DFT results

According to scalar-relativistic LDA, an isolated neutral C–Kr atom pair (lowest electronic state found, relative to the separated-atom limit) (remark: not checked against measurements) has a two-body interaction energy at 0.9 Å separation of 69.45 eV, a two-body interaction energy at 1 Å separation of 42.66 eV, a two-body interaction energy at 1.1 Å separation of 26.00 eV, a two-body interaction energy at 1.2 Å separation of 15.76 eV, a two-body interaction energy at 1.3 Å separation of 9.491 eV and a two-body interaction energy at 1.4 Å separation of 5.642 eV.
According to scalar-relativistic PBE0, an isolated pair of neutral Mg and Sb atoms (lowest electronic state found, relative to the separate atoms) (remark: not checked against measurements) has a two-body interaction energy at 0.6 Å separation of 678.4 eV, a two-body interaction energy at 0.7 Å separation of 423.0 eV, a two-body interaction energy at 0.8 Å separation of 267.1 eV, a two-body interaction energy at 0.9 Å separation of 166.6 eV, a two-body interaction energy at 1 Å separation of 105.7 eV and a two-body interaction energy at 1.1 Å separation of 69.03 eV.
At the scalar-relativistic r2SCAN level, an isolated pair of neutral Sc and Mo atoms (lowest electronic state found, relative to the separate atoms) (remark: not checked against measurements) shows a two-body interaction energy at 1.2 Å separation of 41.71 eV, a two-body interaction energy at 1.3 Å separation of 24.68 eV, a two-body interaction energy at 1.4 Å separation of 13.88 eV, a two-body interaction energy at 1.5 Å separation of 7.200 eV, a two-body interaction energy at 1.6 Å separation of 3.299 eV and a two-body interaction energy at 1.8 Å separation of -0.466 eV.
According to scalar-relativistic r2SCAN, an isolated neutral Mn–I atom pair (lowest electronic state found, relative to the separated-atom limit) (remark: not checked against measurements) has a two-body interaction energy at 0.3 Å separation of 8315.4 eV, a two-body interaction energy at 0.35 Å separation of 5623.6 eV, a two-body interaction energy at 0.4 Å separation of 3949.9 eV, a two-body interaction energy at 0.45 Å separation of 2853.0 eV, a two-body interaction energy at 0.5 Å separation of 2064.4 eV and a two-body interaction energy at 0.6 Å separation of 1111.2 eV.
At the scalar-relativistic ωB97M-V level, an isolated neutral Sc–Pb atom pair (lowest electronic state found, relative to the separated-atom limit) (remark: not checked against measurements; lacks spin-orbit coupling, which matters here) shows a two-body interaction energy at 1 Å separation of 192.5 eV, a two-body interaction energy at 1.1 Å separation of 129.5 eV, a two-body interaction energy at 1.2 Å separation of 88.29 eV, a two-body interaction energy at 1.3 Å separation of 60.39 eV, a two-body interaction energy at 1.4 Å separation of 41.38 eV and a two-body interaction energy at 1.5 Å separation of 28.21 eV.
According to scalar-relativistic CCSD(T), an isolated neutral K–Fe atom pair (lowest electronic state found, relative to the separated-atom limit) (remark: not checked against measurements) has a two-body interaction energy at 1.8 Å separation of 3.052 eV, a two-body interaction energy at 2 Å separation of 1.543 eV, a two-body interaction energy at 2.2 Å separation of 0.731 eV and a two-body interaction energy at 2.4 Å separation of 0.257 eV.
At the scalar-relativistic LDA level, an isolated neutral F–Ne atom pair (lowest electronic state found, relative to the separated-atom limit) (remark: not checked against measurements) shows a two-body interaction energy at 0.07 Å separation of 11647.1 eV, a two-body interaction energy at 0.1 Å separation of 6907.6 eV, a two-body interaction energy at 0.125 Å separation of 4840.8 eV, a two-body interaction energy at 0.15 Å separation of 3563.9 eV, a two-body interaction energy at 0.2 Å separation of 2149.8 eV and a two-body interaction energy at 0.25 Å separation of 1407.3 eV.
According to scalar-relativistic MP2, an isolated pair of neutral Ca and Ru atoms (lowest electronic state found, relative to the separate atoms) (remark: not checked against measurements; far from CCSD(T), as second order isn't enough) has a two-body interaction energy at 1.4 Å separation of 12.12 eV, a two-body interaction energy at 1.5 Å separation of 5.622 eV, a two-body interaction energy at 1.6 Å separation of 1.827 eV and a two-body interaction energy at 1.8 Å separation of -0.712 eV.
At the scalar-relativistic MP2 level, an isolated neutral S–Pd atom pair (lowest electronic state found, relative to the separated-atom limit) (remark: not checked against measurements) shows a two-body interaction energy at 1.2 Å separation of 36.88 eV, a two-body interaction energy at 1.3 Å separation of 21.90 eV, a two-body interaction energy at 1.4 Å separation of 12.14 eV, a two-body interaction energy at 1.5 Å separation of 5.923 eV, a two-body interaction energy at 1.6 Å separation of 2.000 eV and a two-body interaction energy at 1.8 Å separation of -1.800 eV.
At the scalar-relativistic PBE0 level, an isolated neutral S–Cl atom pair (lowest electronic state found, relative to the separated-atom limit) (remark: not checked against measurements) shows a two-body interaction energy at 0.45 Å separation of 904.2 eV, a two-body interaction energy at 0.5 Å separation of 673.8 eV, a two-body interaction energy at 0.6 Å separation of 402.9 eV, a two-body interaction energy at 0.7 Å separation of 260.5 eV, a two-body interaction energy at 0.8 Å separation of 175.1 eV and a two-body interaction energy at 0.9 Å separation of 116.9 eV.
At the scalar-relativistic MP2 level, an isolated neutral O–Cd atom pair (lowest electronic state found, relative to the separated-atom limit) (remark: not checked against measurements) shows a two-body interaction energy at 1.8 Å separation of -1.290 eV and a two-body interaction energy at 2 Å separation of -1.013 eV.
According to scalar-relativistic PBE0, an isolated neutral Cu–Ga atom pair (lowest electronic state found, relative to the separated-atom limit) (remark: not checked against measurements) has a two-body interaction energy at 1.2 Å separation of 35.93 eV, a two-body interaction energy at 1.3 Å separation of 21.98 eV, a two-body interaction energy at 1.4 Å separation of 13.35 eV, a two-body interaction energy at 1.5 Å separation of 7.694 eV, a two-body interaction energy at 1.6 Å separation of 4.056 eV and a two-body interaction energy at 1.8 Å separation of 0.179 eV.
According to scalar-relativistic ωB97M-V, an isolated pair of neutral B and Ag atoms (lowest electronic state found, relative to the separate atoms) (remark: not checked against measurements) has a two-body interaction energy at 0.125 Å separation of 10715.3 eV, a two-body interaction energy at 0.15 Å separation of 7781.1 eV, a two-body interaction energy at 0.2 Å separation of 4606.6 eV, a two-body interaction energy at 0.25 Å separation of 2925.0 eV, a two-body interaction energy at 0.3 Å separation of 1922.4 eV and a two-body interaction energy at 0.35 Å separation of 1308.5 eV.
At the scalar-relativistic Hartree-Fock level, an isolated neutral C–Cs atom pair (lowest electronic state found, relative to the separated-atom limit) (remark: not checked against measurements) shows a two-body interaction energy at 0.45 Å separation of 957.1 eV, a two-body interaction energy at 0.5 Å separation of 717.0 eV, a two-body interaction energy at 0.6 Å separation of 416.8 eV, a two-body interaction energy at 0.7 Å separation of 257.2 eV, a two-body interaction energy at 0.8 Å separation of 167.2 eV and a two-body interaction energy at 0.9 Å separation of 111.6 eV.
According to scalar-relativistic Hartree-Fock, an isolated pair of neutral Li and Sr atoms (lowest electronic state found, relative to the separate atoms) (remark: not checked against measurements) has a two-body interaction energy at 0.8 Å separation of 77.87 eV, a two-body interaction energy at 0.9 Å separation of 54.40 eV, a two-body interaction energy at 1 Å separation of 38.39 eV, a two-body interaction energy at 1.1 Å separation of 27.21 eV, a two-body interaction energy at 1.2 Å separation of 19.42 eV and a two-body interaction energy at 1.3 Å separation of 14.06 eV.
At the scalar-relativistic ωB97M-V level, an isolated pair of neutral Rb and La atoms (lowest electronic state found, relative to the separate atoms) (remark: not checked against measurements) shows a two-body interaction energy at 2.4 Å separation of 1.925 eV, a two-body interaction energy at 2.6 Å separation of 0.779 eV, a two-body interaction energy at 2.8 Å separation of 0.200 eV, a two-body interaction energy at 3 Å separation of -0.114 eV and a two-body interaction energy at 3.25 Å separation of -0.331 eV.